First-principles data

As substituting for Si (site 1 of 2) in Ti2Si3 [Fmmm] (1 in 18) was studied in HSE06, where its substitution energy equals 0.02 eV.